First-principles data

r²SCAN+rVV10 gives the reaction Ru(EtCp)2 → C14H17Ru* + H* (by C-H scission, on the surface's metal atoms; Ru(EtCp)2 = bis(ethylcyclopentadienyl)ruthenium) at a full inhibitor layer of (dimethylamino)trimethylsilane (bound by SiMe3(NMe2) → SiC3H9* + C2H6N*; 1.1 per nm²), less one molecule per cell, on (2×2)-O/Ru(0001) with 1/4 ML of O at hcp sites (1.76 nm² surface unit cell) an atoms-in-molecules (AIM) charge of the reacting Ru atom at the transition state of 0.14 e, an atoms-in-molecules (AIM) charge of the reacting C atom at the transition state of -0.28 e and an atoms-in-molecules (AIM) charge of the reacting H atom at the transition state of -0.04 e.
r²SCAN+rVV10 predicts that the reaction Ru(dmpd)* + H2 → RuH* + Hdmpd on methylated amorphous SiO2 (a model of SiOCH), with 2.8 Si-CH3 and 1.4 OH per nm², carrying the product of O-H* + Ru(dmpd)2 → O-Ru(dmpd)* + Hdmpd (1.45 nm² surface unit cell) (remark: one patch of a glass that a learned potential made; the precursor's own reaction is doubtful; the slab may have a lower form) has an atoms-in-molecules (AIM) charge of the reacting Ru atom at the transition state of 0.86 e.
r²SCAN+rVV10 predicts that the reaction Ru(C6H6)(chd·H)* + H2 → RuH(C6H6)* + chd·H2 on a-Al2O3 (7.2 OH/nm²) bearing O-Ru(C6H6)(chd·H)* formed by O-H* + Ru(C6H6)(chd) → O-Ru(C6H6)(chd·H)* (1.11 nm² surface unit cell) (remark: one patch of a glass that a learned potential made; the slab has a lower form) has an atoms-in-molecules (AIM) charge of the reacting Ru atom at the transition state of 0.82 e and an atoms-in-molecules (AIM) charge of the reacting C atom at the transition state of -0.07 e.
r²SCAN+rVV10 gives the reaction Ru(EtCp)2 → C14H17Ru* + H* (by C-H scission; Ru(EtCp)2 = bis(ethylcyclopentadienyl)ruthenium) at a full inhibitor layer of bis(dimethylamino)dimethylsilane (bound by SiMe2(NMe2)2 + H* → SiC4H12N* + C2H7N; 1.9 per nm²) on disordered RuO2 layer on Ru(0001), with 3.8 OH per nm² (a model of ruthenium's native oxide) (1.57 nm² surface unit cell) (remark: an unconfirmed saddle; one patch of a glass that a learned potential made) an atoms-in-molecules (AIM) charge of the reacting Ru atom at the transition state of 1.27 e, an atoms-in-molecules (AIM) charge of the reacting O atom at the transition state of -1.05 e, an atoms-in-molecules (AIM) charge of the reacting C atom at the transition state of -0.20 e and an atoms-in-molecules (AIM) charge of the reacting H atom at the transition state of 0.52 e.